Simulation summary

When YPt3 deposited on AlGaN2(0001) is calculated with r²SCAN, the interface energy is 1.20 J/m².
We ran r2SCAN+rVV10 on monolayer WSe2 on Ti2CCl2 and found that its unrelaxed work of separation is 0.284 J/m², its spacing is 3.371 Å, its work function of the contact is 4.620 eV and its change of vacuum level on adding the sheet is 0.094 eV.
We ran r2SCAN with HSE06 band edges on a film of Pt3Tc on Al2O3 (remark: a learned potential made the glass; doubtful) and found that its hole barrier is 3.268 eV.
When F-43m CdS(110) covered by Pm-3m Ca3PN(110) is calculated with r2SCAN+rVV10, the work of separation is 1.22 J/m², the shortest distance across is 2.20 Å and the interface dipole is -2.74 eV.
We ran HSE06 + SOC on Mg0.125Zn0.875O/Mg0.375Zn0.625O on ZnO(0001) (remark: this method failed a lab check: barrier for holes) and found that its hole barrier from the first layer into the second is 0.223 eV.
We ran r2SCAN+rVV10 on Pbcn CaB2O4(001) covered by Pm-3m NdZn(110) (remark: this method failed a lab check: work of separation) and found that its work of separation is 0.61 J/m².
When a β-Al1.25In0.5Ga0.25O3/β-Al0.5Ga1.5O3 heterostructure on a (−201) β-Al1.25In0.5Ga0.25O3 substrate is calculated with a dielectric-dependent hybrid + SOC, the electron barrier from the first layer into the second is -0.347 eV, the theoretical first layer's gap is 5.589 eV and the theoretical second layer's gap is 5.281 eV.
When Pnma GeS(100) covered by Pmn2_1 Te2SO7(110) is calculated with r2SCAN+rVV10, the work of separation is 0.33 J/m², the shortest distance across is 2.14 Å and the interface dipole is 0.56 eV.
We ran r2SCAN+rVV10 with dielectric-dependent hybrid r2SCAN band edges on I-42d CdGeAs2(100) covered by I-42d MgGeAs2(100), lattice match 2 (remark: not checked against measurements) and found that its valence offset (film less substrate) is -0.45 eV and its conduction offset (film less substrate) is 0.77 eV.
We ran r2SCAN+rVV10 on Pm-3m KHgF3(100) covered by Pnma Sr3SiO(010) and found that its work of separation is 3.52 J/m², its shortest distance across is 2.29 Å and its interface dipole is -1.54 eV.
We ran r²SCAN on AuGa2 deposited on InAlAs2(001) and found that its interface energy is 0.53 J/m².
When Pnma BaI2(100) covered by Pnma MoO3(100) is calculated with r2SCAN+rVV10 with HSE06 band edges, the valence offset (film less substrate) is -1.83 eV and the conduction offset (film less substrate) is -2.52 eV.